First-principles data

DFT-r2SCAN run on MnMo₂B₂ (Immm, #71) finished: Fermi-level density of states = 0.46 per eV per atom
DFT-r2SCAN run on Zn₂AuIr (P4/mmm, #123) finished: Fermi-level density of states = 0.20 per eV per atom
DFT-r2SCAN run on In₄FeY (Cmcm, #63) finished: Fermi-level density of states = 0.49 per eV per atom
DFT-r2SCAN run on Fe₆MnV₅ (Cmmm, #65) finished: Fermi-level density of states = 0.70 per eV per atom
r²SCAN+U run on Mn₃Ca₄SbO₁₂ (P1̄, #2) finished: Fermi-level density of states = 0.090 per eV per atom
DFT-r2SCAN run on GaCuCa₂ (P2₁/m, #11) finished: Fermi-level density of states = 0.50 per eV per atom
r²SCAN+U run on Cr₂SiO₆ (Pnnm, #58) finished: Fermi-level density of states = 0.067 per eV per atom
DFT-r2SCAN run on Fe5SiC (Cmc21) finished: Fermi-level density of states = 0.48 per eV per atom
DFT-r2SCAN run on Ir₂MgSi₂ (I4/mmm, #139) finished: Fermi-level density of states = 0.26 per eV per atom
DFT-r2SCAN run on Al₃Ni₂Tm (P6/mmm, #191) finished: Fermi-level density of states = 0.35 per eV per atom
DFT-r2SCAN run on Pd3PtAu (P21/c) finished: Fermi-level density of states = 1.15 per eV per atom
DFT-r2SCAN run on Al₄CoBa (Pmma, #51) finished: Fermi-level density of states = 0.44 per eV per atom